Simulation summary

According to DFT (PBEsol), CuIr7 (space group Fm-3m) has a mean density of states in a window of roughly ±0.4 eV centred on EF of 1.227 states/eV per atom, a Hill shear modulus of 184.1 GPa, a modulus of elasticity (Hill average) of 471.0 GPa, a C11 of 531.7 GPa, a C12 of 267.4 GPa and a C44 of 227.9 GPa.

At the DFT (r2SCAN) level, Co8Pt (space group I4/mmm) (-0.5% uniaxial strain along [110]) shows a magnetic moment of 1.67 μB/atom.

According to MN12-SX, ordered In0.25Al0.75P0.5Sb0.25As0.25 (space group Cm) (+2% biaxial strain in the (100) plane, other dimensions held) has a calculated Eg^dir of 1.180 eV.

According to vdW-DF, Hf7Rh6 (space group R-3m) (remark: doubtful: it includes the strain energy of another functional's geometry) has an E_f of -0.67 eV/atom.

At the DFT (r2SCAN) level, CePtPO (space group P4/nmm) (at 16 GPa) shows a volume change of -10.94 %.

At the hybrid DFT (HSE06) level, CsCr5Se8 (space group C2/m) (at 2 GPa) shows a maximum atom-resolved spin moment of 3.190 μ_B.

At the PET-OMat-S (machine-learned potential) level, MnNi2P (space group P4/mmm) shows an E_f of -0.26 eV/atom.

According to RPA@r2SCAN, Sc2S2Se (space group R-3m) has an E_f of -2.07 eV/atom.

At the MACE-MPA-0 (machine-learned potential) level, TiNbCu8 (space group P4/m) (remark: without LO-TO splitting) shows a top zone-centre optical mode of 232 cm⁻¹.

At the hybrid DFT (HSE06) level, BaCaMnO4 (space group I4mm) (+1.5% uniaxial strain along [001]) (remark: doubtful) shows a hole effective mass (harmonic mean over directions) of 1.110 m_0.

At the hybrid DFT (HSE06) level, PbZn6Te7 (space group R3m) (on the lattice of CdZn6Te7) shows a calculated Eg^dir of 1.752 eV.

At the DFT-LDA level, Pd3Sn (space group Fm-3m) shows an E_f of -0.48 eV/atom.